formula	symmetry	theory	shear modulus [GPa]	Young's modulus [GPa]
CaO11P4	P2_1/c, #14	r2SCAN+rVV10	22	54